Calculated properties

## Rh (space group Fm-3m), Sn substituting for Rh, 1 in 27
r2SCAN results
substitution energy: -0.57 eV

## Au1 Mg1 Sc2 (space group P4/mmm), silver incorporated on the magnesium sublattice, 1 out of 8
N12 results
remark: doubtful: it includes the strain energy of another functional's geometry
substitution energy: -0.32 eV

## MgTa2O6 (space group P42/mnm), Ag substituting for Mg, 1 in 4
SevenNet-l3i5 (machine-learned potential) results
substitution energy: 6.40 eV

## Al1 N6 Sc5 (space group P-3m1), hafnium incorporated on the scandium sublattice (site 3 of 3), 1 out of 20
AM05 results
remark: doubtful: it includes the strain energy of another functional's geometry
substitution energy: -0.84 eV

## Al2 Co1 Rh1 (space group Fm-3m), gallium incorporated on the cobalt sublattice, 1 out of 8
r2SCAN results
substitution energy: 2.12 eV

## Cd3Hg3S5Se (space group P1), In substituting for Hg (site 1 of 3), 1 in 9
vdW-DF-cx results
remark: doubtful: it includes the strain energy of another functional's geometry
substitution energy: -0.21 eV

## TiS (space group P-6m2), Al substituting for Ti, 1 in 18
HSE06 results
substitution energy: 3.00 eV

## Pb3S2Se (space group P4/mmm), Al substituting for Pb (next to 5 S and 1 Se), 1 in 12
HSE06 results
remark: doubtful: it includes the strain energy of another functional's geometry
substitution energy: -0.41 eV

## Co2 Ti5 (space group P-1), tantalum incorporated on the titanium sublattice (12-fold site), 1 out of 20
r2SCAN+SOC results
remark: doubtful: it includes the strain energy of another functional's geometry
substitution energy: 0.46 eV

## Cd1 Ge2 Y2 (space group P4/mbm), gallium incorporated on the germanium sublattice, 1 out of 12
r2SCAN results
substitution energy: 0.30 eV

## CaZnIn5 (space group P4/mmm), Ga substituting for In (12-fold site), 1 in 20
HSE06 results
substitution energy: 0.25 eV

## VPd3Au12 (space group P4/mmm), Cu substituting for Pd (site 2 of 2), 1 in 6
PBEsol results
substitution energy: 0.30 eV

## Al5 Mo1 (space group P6<sub>3</sub>22), germanium incorporated on the aluminum sublattice (site 2 of 3), 1 out of 30
TM results
remark: doubtful: it includes the strain energy of another functional's geometry
substitution energy: 0.24 eV

## Bi1 La3 Sn4 (space group I4/mcm), gallium incorporated on the tin sublattice, 1 out of 16
r2SCAN+SOC results
remark: doubtful: it includes the strain energy of another functional's geometry
substitution energy: -0.09 eV

## Al1 In3 Pd4 (space group R3), zinc incorporated on the indium sublattice, 1 out of 12
SG4 results
remark: doubtful: it includes the strain energy of another functional's geometry
substitution energy: 0.35 eV

## C8 Ta5 Ti3 (space group C222), niobium incorporated on the titanium sublattice (site 2 of 2), 1 out of 6
r2SCAN+D3(BJ)-ATM+SOC results
remark: doubtful: it includes the strain energy of another functional's geometry
substitution energy: 1.02 eV

## Ba1 La1 Te2 (space group R-3m), phosphorus incorporated on the tellurium sublattice, 1 out of 14
PBEsol results
substitution energy: 0.42 eV

## InGa6As7 (space group R3), C substituting for As (site 2 of 3), 1 in 14
TPSS results
remark: doubtful: it includes the strain energy of another functional's geometry
substitution energy: 2.40 eV

## C1 La1 Si2 W2 (space group P4/mmm), bismuth incorporated on the silicon sublattice, 1 out of 8
PBEsol results
substitution energy: 2.31 eV

## stannite-type Cu<sub>2</sub>HgSiTe<sub>4</sub>, germanium incorporated on the silicon sublattice, 1 out of 5
PBEsol results
substitution energy: 0.00 eV

## Br2 Lu1 S2 Sc1, selenium incorporated on the bromine sublattice (next to 2 Lu) in a sheet, 1 out of 12
SevenNet-0 (machine-learned potential) results
substitution energy: 1.86 eV

## Al1 As6 In5 (space group Pm), silicon incorporated on the indium sublattice (site 5 of 5), 1 out of 10
SCAN+rVV10 results
remark: doubtful: it includes the strain energy of another functional's geometry
substitution energy: 1.25 eV

## TaIr (space group Pmma), Mg substituting for Ir (site 1 of 2), 1 in 12
r2SCAN+D3(BJ)-ATM results
substitution energy: 2.23 eV

## Ag1 Ga1 La4 (space group P4/mcc), calcium incorporated on the lanthanum sublattice, 1 out of 16
PBEsol results
substitution energy: 0.20 eV